B trapped at a vacancy in Ir (Fm-3m, no. 225) (vacancies in equilibrium, under 1 bar each of B2H6 and H2, if no compound forms) was studied in r²SCAN (remark: not checked against measurements), where its log₁₀ solubility of B (B/host atomic ratio) at 100 °C equals -12.7 and its log₁₀ solubility of B (B/host atomic ratio) at 400 °C equals -4.3.